DFT results

LAK on r²SCAN geometries predicts that a Ga atom (bonded to 4 O; 3.67 Å from the defect) at an O vacancy holding one H (charge +1; as H on metal; the missing O was bonded to 3 In and 1 Zn; nearest metals In at 1.8 Å, In at 2.5 Å, In at 2.8 Å, In at 2.9 Å and Zn at 3.0 Å) in amorphous InGaZnO4 of low density (5.53 g/cm³) (remark: such values missed their lab check; a learned potential made the glass) has a ⁷¹Ga quadrupolar coupling constant C_Q of -14.3 MHz. LAK on r²SCAN geometries predicts that a Ga atom (bonded to 5 O; 2.57 Å from the defect) at interstitial H (charge +1; as a hydroxyl; nearest metals Ga at 2.2 Å, Ga at 2.3 Å, Ga at 2.6 Å, Ga at 2.9 Å and Ga at 2.9 Å) in amorphous form of Ga2O3 (remark: such values missed their lab check; a learned potential made the glass; includes a lasting rearrangement of the glass) has a ⁷¹Ga quadrupolar coupling constant C_Q of 14.3 MHz.